[r2SCAN+rVV10] SiSe2F5 (No. 12): imaginary part of the dielectric constant due to interband transitions at 0.5 eV = 0.00, imaginary part of the dielectric constant due to interband transitions at 0.75 eV = 0.00, imaginary part of the dielectric constant due to interband transitions at 1 eV = 0.00, imaginary part of the dielectric constant due to interband transitions at 1.25 eV = 0.00, imaginary part of the dielectric constant due to interband transitions at 1.5 eV = 0.00, imaginary part of the dielectric constant due to interband transitions at 2 eV = 0.00
[DFT (r2SCAN)] BaRu4As12 (No. 204): imaginary part of the dielectric constant due to interband transitions at 0.5 eV = 40, imaginary part of the dielectric constant due to interband transitions at 0.75 eV = 22, imaginary part of the dielectric constant due to interband transitions at 1 eV = 10, imaginary part of the dielectric constant due to interband transitions at 1.25 eV = 9.3, imaginary part of the dielectric constant due to interband transitions at 1.5 eV = 6.9, imaginary part of the dielectric constant due to interband transitions at 2 eV = 5.4
[DFT (r2SCAN)] CePd2Ge2 (No. 139): imaginary part of the dielectric constant due to interband transitions at 3 eV = 8.5, imaginary part of the dielectric constant due to interband transitions at 5 eV = 8.9
[DFT (r2SCAN)] cubic Laves phase CePt2: imaginary part of the dielectric constant due to interband transitions at 0.5 eV = 95, imaginary part of the dielectric constant due to interband transitions at 0.75 eV = 66, imaginary part of the dielectric constant due to interband transitions at 1 eV = 45, imaginary part of the dielectric constant due to interband transitions at 1.25 eV = 38, imaginary part of the dielectric constant due to interband transitions at 1.5 eV = 37, imaginary part of the dielectric constant due to interband transitions at 2 eV = 23
[DFT (r2SCAN)] Cr2As (No. 129): imaginary part of the dielectric constant due to interband transitions at 0.5 eV = 55, imaginary part of the dielectric constant due to interband transitions at 0.75 eV = 28, imaginary part of the dielectric constant due to interband transitions at 1 eV = 27, imaginary part of the dielectric constant due to interband transitions at 1.25 eV = 21, imaginary part of the dielectric constant due to interband transitions at 1.5 eV = 20, imaginary part of the dielectric constant due to interband transitions at 2 eV = 12
[DFT (r2SCAN)] Ni3Ge2S2 (No. 166): imaginary part of the dielectric constant due to interband transitions at 0.5 eV = 64, imaginary part of the dielectric constant due to interband transitions at 0.75 eV = 36, imaginary part of the dielectric constant due to interband transitions at 1 eV = 26, imaginary part of the dielectric constant due to interband transitions at 1.25 eV = 27, imaginary part of the dielectric constant due to interband transitions at 1.5 eV = 24, imaginary part of the dielectric constant due to interband transitions at 2 eV = 20
[DFT (r2SCAN)] SrMg3Pd (Pm-3m): imaginary part of the dielectric constant due to interband transitions at 0.5 eV = 19, imaginary part of the dielectric constant due to interband transitions at 0.75 eV = 7.1, imaginary part of the dielectric constant due to interband transitions at 1 eV = 17, imaginary part of the dielectric constant due to interband transitions at 1.25 eV = 13, imaginary part of the dielectric constant due to interband transitions at 1.5 eV = 11, imaginary part of the dielectric constant due to interband transitions at 2 eV = 14
[DFT (r2SCAN)] YCo4In (F-43m): imaginary part of the dielectric constant due to interband transitions at 3 eV = 12, imaginary part of the dielectric constant due to interband transitions at 5 eV = 8.9